DFT results

* 11.6 HBr nm⁻² on initially bare hexagonal La2O3(0001), cell area 1.20 nm²: r2SCAN+rVV10 (remark: a rebuilt layer, which a real surface needn't reach; from a provisional projection) mean ICOHP of the intact back bonds to La before the modification (surface O bonded to 1 H of the added atoms) -2.07 eV, mean ICOHP of the intact back bonds to La after the modification (surface O bonded to 1 H of the added atoms) -2.91 eV